hybrid DFT (HSE06) predicts that Cs2PbFeCl6 (space group Immm) has a maximum magnitude of the atomic-sphere moment μ(Fe) of 3.60 Bohr magnetons. hybrid DFT (HSE06) predicts that MnLaTeO6 (space group C2/c) has a maximum magnitude of the atomic-sphere moment μ(Mn) of 3.35 Bohr magnetons.